Simulation summary

Al₀.₇₅Sc₀.₂₅N:Ga (8.33 cat%), layered hexagonal structure with the layers fixed flat, in-plane lattice fixed to that of wurtzite (0001) at -2% biaxial strain, one Al₃₂Sc₁₂Ga₄N₄₈ special quasirandom structure by r2SCAN+rVV10 (remark: not checked against measurements) => energy relative to the wurtzite film 463.5 meV per formula unit
GaN:In (33.3 cat%), layered hexagonal structure with the layers fixed flat, in-plane lattice fixed to that of wurtzite (0001) at 0% biaxial strain, one Ga₃₂In₁₆N₄₈ special quasirandom structure by HSE06 on r2SCAN+rVV10 geometries (remark: not checked against measurements) => energy relative to the wurtzite film 520.0 meV per formula unit
AlN:Gd (16.7 cat%), layered hexagonal structure with the layers fixed flat, in-plane lattice fixed to that of wurtzite (0001) at +1% biaxial strain, one Al₄₀Gd₈N₄₈ special quasirandom structure by DFT-r2SCAN (remark: not checked against measurements) => energy relative to the wurtzite film 371.3 meV per formula unit
layered hexagonal (held flat) Al0.75Sc0.25N with B on 8.33% of the cation sites, clamped to the wurtzite phase's (0001) plane at +2% biaxial strain, one quasi-random Al32Sc12B4N48 cell by DFT-r2SCAN (remark: not checked against measurements) => energy relative to the wurtzite film 153.0 meV per formula unit
GaN:La (8.33 cat%), layered hexagonal structure with the layers fixed flat, in-plane lattice fixed to that of wurtzite (0001) at +2% biaxial strain, one Ga₄₄La₄N₄₈ special quasirandom structure by DFT (LDA) (remark: not checked against measurements) => energy relative to the wurtzite film 426.2 meV per formula unit
GaN:Sc (16.7 cat%), layered hexagonal structure with the layers fixed flat, in-plane lattice fixed to that of wurtzite (0001) at -1% biaxial strain, one Ga₄₀Sc₈N₄₈ special quasirandom structure by r2SCAN+rVV10 (remark: not checked against measurements) => energy relative to the wurtzite film 506.9 meV per formula unit
AlN:La (16.7 cat%), layered hexagonal structure with the layers fixed flat, in-plane lattice fixed to that of wurtzite (0001) at -1% biaxial strain, one Al₄₀La₈N₄₈ special quasirandom structure by DFT-r2SCAN (remark: not checked against measurements) => energy relative to the wurtzite film 456.0 meV per formula unit
GaN:B (8.33 cat%), layered hexagonal structure with the layers fixed flat, in-plane lattice fixed to that of wurtzite (0001) at -3% biaxial strain, one Ga₄₄B₄N₄₈ special quasirandom structure by DFT (LDA) (remark: not checked against measurements) => energy relative to the wurtzite film 580.7 meV per formula unit